[PBEsol + non-self-consistent spin-orbit coupling on rescaled r²SCAN geometries] intermetallic Pd2Al3 (P-3m1), free-standing 1.17 nm thick (10-10) film, thickness 10 atomic layers, two Al-terminated surfaces, T = 300 K, I ∥ [0001] (remark: not checked against measurements): width-normalized ballistic conductance at ΔE_F = -0.2 eV = 4.73 G₀/nm, width-normalized ballistic conductance at ΔE_F = -0.1 eV = 4.70 G₀/nm, width-normalized ballistic conductance at ΔE_F = +0.1 eV = 5.36 G₀/nm, width-normalized ballistic conductance at ΔE_F = +0.2 eV = 5.81 G₀/nm
[DFT (r2SCAN)] zinc-blende cadmium(II) telluride, Sb at the Cd position, M_tot = 0 μ_B at q = +1, M_tot = 1 μ_B at q = 0 (remark: other motions may carry the capture; one vibration describes it poorly; from an extrapolated curve; such barriers missed their lab check, and real ones can be far lower): hole capture barrier from Marcus theory (initial charge state 0) = 0.06 eV
[PBEsol ΔSCF on r²SCAN geometries] zircon (ZrSiO4), H–vacancy defect pair (H(i)–Vac(O)), charge -1, atom: Si with 3 O at 1.68 to 1.70 Å, 1.4 Å from the defect (remark: such values missed their lab check; the frozen core may make Si's shifts 10 to 20% too large): binding-energy shift of the Si 2p photoemission peak from its position in the defect-free material = -1.54 eV
[rev-vdW-DF2] HCOOH on Cp-precovered Ir(111) (1.9 Cp/nm²), slab area 1.61 × 10⁻¹⁴ cm² per cell (remark: this method missed its lab check on clean surfaces; the layer has a lower arrangement that the search missed): chemisorption or physisorption energy (negative if bound) = -0.60 eV
[hybrid DFT (HSE06)] α-quartz silicon dioxide (P3221), Sn–Hf defect pair (Sn(Si)–Hf(Si)), charge -1, spin 1/2, about C1 symmetry, nucleus: O with 2 Si at 1.61 to 1.62 Å, 3.14 Å from the atom with the most spin (remark: a lower, rearranged state exists): site-projected net spin of p character (PAW sphere) = 0.017 electrons
[r²SCAN-D4/SMD//B3LYP-D4] the aqueous cleavage of the Si-O bond of SiF3-OHf(OH)3 (a cluster model of a silicate of Hf) by acid hydrolysis with H3O⁺, 3 further explicit waters, etchant at 1 mol/L, associative path (remark: this method missed its lab check; includes the metal's uptake of water; the metal may hold too few waters; forms with a further bridge, which can be much lower, were left out): free energy of the pre-reaction complex with respect to the isolated reactants at 25 °C = -47.5 kJ/mol, first transition-state free energy with respect to infinitely separated reactants (silicon–oxygen bond formation and hydrogen transfer, 25 °C) = -34.7 kJ/mol, ΔG of the first intermediate (adduct) vs. separated reactants at 25 °C = -41.4 kJ/mol, free energy at 25 °C of the second activated complex (2 hydrogen transfers) relative to the sum of the individual reactant free energies = -8.9 kJ/mol, ΔG(IM2) relative to isolated reactants (adduct, T = 25 °C) = -28.8 kJ/mol, relative Gibbs energy of TS3 (Si-O scission, 25 °C, separated reactants = 0) = -12.3 kJ/mol
[PBE0-D3(BJ)/SMD//B3LYP-D4] water-induced Ga–N bond scission in aqueous GaCl2(H2O)-NHGa(OH)2(H2O) (a molecular model of GaN), model with 3 extra explicit waters, bond hydrolysis in pure water (remark: this method missed its lab check; the change with temperature is unreliable; the metal has fewer neighbors than in many solids, so may react far more easily than its film; the metal may hold too few waters; ωB97M-V's barriers on metals are below measured ones; forms with a further bridge, which can be much lower, were left out): log10 of the Eyring rate constant per bond (s⁻¹) in pure water at 80 °C = 4.1, log10 of the Eyring rate constant per bond (s⁻¹) in pure water at 160 °C = 4.1
[DFT (r2SCAN)] amorphous indium gallium zinc oxide with an atomic ratio of In:Ga:Zn = 1:1:4, O atom (bonded to 2 In and 2 Zn; 3.92 Å from the defect) at an O vacancy with one H 3.8 Å away (charge -1; as H on metal; the missing O was bonded to 1 In, 1 Ga and 2 Zn; the metals nearest to the vacant site are Zn at 1.6 Å, In at 1.6 Å, Zn at 2.1 Å, Zn at 2.4 Å and Ga at 2.9 Å) (remark: such values missed their lab check; a learned potential made the glass; it may ionize in a larger cell; metals trap two of the electrons, and in HSE06 such forms are almost never as stable as charge +1): ¹⁷O quadrupole coupling constant (C_Q) = -4.13 MHz, electric field gradient asymmetry parameter = 0.79
[PBE0-D3(BJ) on r²SCAN+rVV10 geometries] sp²-bonded amorphous BN, reaction B-N + H2S → B-SH + H-N of one molecule with one B-N bond, single reaction site picked for a low TS: breaking bond 1.41 Å, first shell of attacked B 3 N, first shell of leaving N 3 B, angles to the bond at leaving atom 112° and 123° (remark: barely checked against measurements; the glass is a bond-switching model; other bonds change too; probably about 0.2 eV too low, to judge by coupled cluster on molecules; the highest of 2 saddles; the attacked bond doesn't fully break): energy of the transition state with respect to the separated reactants (free molecule and glass) = 0.16 eV, E_a (from the molecule's lowest state next to the bond) = 0.66 eV
[r²SCAN+rVV10] AgCl(100), reaction AgI* → Ag vacancy + AgI(g) at a top Ag atom (originally bonded to 4 Cl), 1.81 nm² cell (remark: not checked against measurements; the whole slab distorted, so it may not be the real surface): desorption energy of the volatile etch product = 3.14 eV
[r²SCAN+rVV10] initially bare Au(111), after adsorbing 10.3 Cl per nm², 0.87 nm² cell (remark: a rebuilt layer, which a real surface needn't reach): number of severed backbonds in the slab cell = 9
[hybrid DFT (HSE06)] Al2O3 on Al0.25Ga0.75N(0001), Al atom (bonded to 1 H at 1.60 Å and 3 O at 1.72 to 1.80 Å; bonded to the added H; 4.3 Å into the amorphous Al2O3 from the interface at the Ga face (0001) of Al0.25Ga0.75N) at interstitial H (charge -1; 3.4 Å into the amorphous Al2O3 from the interface at the Ga face (0001) of Al0.25Ga0.75N) in a stack (remark: one small model of the interface; the glass has partly ordered): ground-state Al partial charge from intrinsic atomic orbitals = 1.30 e